First-principles data

Compound; Space group; Case; Theory; Remark; Result
BK2LiP2; C2/m; -; SOGGA; -; volume 23.6 Å³ per atom
BCa3O3Sb; P63/mmc; Cl dopant on an O site, site fraction 1/18; r2SCAN+D3(BJ)-ATM; doubtful; net spin moment of the cell 0.950 μB